compound & symmetry & case & method & electronic DOS in a window of about ±0.4 eV centered on the Fermi energy [states/eV per atom] \\
\hline
tetragonal Ag$_{3}$Ba$_{2}$O$_{6}$Y & P4/mmm, No. 123 & at 16 GPa & HSE06 & 0.074 \\